We ran hybrid DFT (HSE06) on ScInS2 (R-3m) and found that its theoretical energy gap is 0.8 eV.
When Ta2CH2 (P-3m1) is calculated with DFT (r2SCAN), the degree of elongation of the equilibrium particle shape is 1, the flatness of the minimum-surface-energy crystal shape is 1.62, the Wulff area fraction of the main facet family is 65 %, the surface energy weighted by Wulff facet area fractions is 1.29 J m⁻², the formation energy at a particle size of 5 nm is -0.280 eV per atom and the Wulff crystal sphericity is 0.81.